Simulation summary

crystal; case; theory; remark; result
formation of [Cu(C2H4NO2)2(H2O)] and 3 H2O from [Cu(C2H4NO2)(H2O)4]⁺ and C2H4NO2⁻ in aqueous solution; ligand, in any protonation state: glycinate; LC-ωPBE-D3(BJ)/SMD//B3LYP-D4 with no outer waters; "the same calculation in ωB97M-V/SMD missed its lab check; the method's mean absolute error on like measurements is 8.8 log units"; log₁₀ K_bind (25 °C) 18.8
wurtzite Al0.67Sc0.33N with Si on 6.25% of the cation sites and compensating vacancies on 2.08% of the cation sites; stress-free, one quasi-random Al28Sc16Si3N48 cell; r2SCAN+rVV10; -; "mean Z* of Al normal to the c axis 2.64 e; Z*_33(Al), mean, with axis 3 along c 2.76 e; mean Z* of Sc normal to the c axis 3.04 e; Z*_33(Sc), mean, with axis 3 along c 3.26 e; mean Z* of Si normal to the c axis 3.22 e; Z*_33(Si), mean, with axis 3 along c 3.40 e"
Si; complex formed by a substitutional Al dopant and a substitutional Zn dopant, net charge -1 e; r2SCAN; "such values missed their lab check; one k-point can split like atoms by about 0.3 eV; the frozen core may make Si's shifts 10 to 20% too large"; "initial-state ΔE_B(Si 2p), defective minus perfect crystal, for a single atom 2.9 Å from the defect centre (lower signed value of 2 site types there) -0.80 eV; initial-state ΔE_B(Si 2p) w.r.t. perfect crystal (avg. of 2 atoms at r = 2.9 Å from defect center, higher-valued of 2 site types at this r) -0.74 eV; initial-state Si 2p core-level binding-energy shift relative to the perfect crystal, averaged over 3 atoms 3.1 Å from the defect center -0.62 eV; initial-state Si 2p core-level binding-energy shift relative to the perfect crystal, averaged over 2 atoms 4.0 Å from the defect center -0.38 eV; initial-state Si 2p core-level binding-energy shift relative to the perfect crystal, averaged over 2 atoms 4.1 Å from the defect center -0.31 eV; initial-state Si 2p core-level binding-energy shift relative to the perfect crystal, averaged over 3 atoms 4.7 Å from the defect center -0.21 eV"
gas-phase dissociation EtCOOH → CH3CHC(O)OH + H; parent molecule: propionic acid; PBE0-D3(BJ)//ωB97X-D3(BJ); not checked against measurements; dissociation energy at 0 K 3.76 eV
polar orthorhombic (Pca21) Hf0.25Zr0.75O2 with Ge on 3.12% of the cation sites; stress-free, one quasi-random Zr24Hf7GeO64 cell; r2SCAN+rVV10; -; "calculated density 6.990 g/cm3; effective polar phonon wavenumber 304 cm⁻¹"
pristine Ru(0001); "O atom (in O3Ru; bonded to Ru, and to Ru of the surface) of the adsorbed product of the step RuO4 → RuO3* + O*, surface concentration Γ = 0.99 nm⁻²"; RPBE ΔSCF on r2SCAN+rVV10 geometries; "not checked against measurements; the product may have lower forms"; chemical shift of the oxygen 1s binding energy relative to oxygen bonded to ruthenium in RuO4 vapour, corrected by adding the work function of the adsorbate-free surface -4.78 eV
pristine Mo(110); ordered monolayer of the thiol C11H22S (R-SH → RS* + ½ H2, R = undec-10-enyl), Γ = 3.58 molecules nm⁻², 1/cell; BEEF-vdW on rev-vdW-DF2 geometries; "this kind of calculation missed its lab check; such changes were mostly too negative"; work function shift ΔΦ on coating -1.19 eV
amorphous Al2O3 surface bearing 7.2 OH groups per nm²; full inhibitor layer of 1,2,4-triazole (bound by triazole + OH* → C2H2N3* + H2O), surface cell area 1.11 nm², 2.7 molecules nm⁻²; r2SCAN+rVV10; "another form might fill its gaps; one patch of a glass that a learned potential made; sensitive to the site; some protons have moved; the slab has a lower form"; "average N-Al distance in the surface bonds 1.97 Å; mean Bader charge of the largest adsorbed fragment of a molecule -0.58 e; change in cell dipole moment relative to the uninhibited surface, positive with the positive end outward -0.35 e Å"
gas-phase reaction GaCl3(SMe2) → GaCl3 + Me2S; -; a collision-limit estimate on CCSD(T)//PBE0-D3(BJ); not checked against measurements; "log10(k∞,max/s⁻¹) at 200 °C 5.9; log10(k∞,max/s⁻¹) at 300 °C 8.0; log10(k∞,max/s⁻¹) at 400 °C 9.4"
acetone adsorbed on bare Co(0001); molecular adsorption, coverage 1.19 nm⁻²; r2SCAN+rVV10; this method missed its lab check; E_ad (negative values indicate attraction to the surface) -1.19 eV
one Sn atom on free-standing monolayer 1H-WS2 with two S vacancies, one in each face and as close as they can be; at the transition state for passing through; r2SCAN+rVV10; -; "perpendicular distance from the mid-plane of the sheet 0.84 Å; Bader charge of Sn 0.11 e; site-projected moment of Sn (Hirshfeld scheme) 0.00 μB; net spin moment 0 μB; shortest Sn–W distance d_min 2.56 Å; deformation energy of the sheet 5.88 eV"
Cl_O in low-density a-InGaZnO4 (5.24 g/cm³); O site originally coordinated by two Zn at 2.02 and 2.04 Å and two In at 2.22 and 2.23 Å; HISS; "a learned potential made the glass; not checked against measurements; one site in one model"; "reaction energy ΔE for V_O (charge 0) + ½Cl2 → filled site (charge +1) with E_F at the conduction band minimum (negative if favourable) -2.64 eV; reaction energy ΔE for V_O (charge +2) + ½Cl2 → filled site (charge +1) with E_F at the conduction band minimum (negative if favourable) -3.46 eV"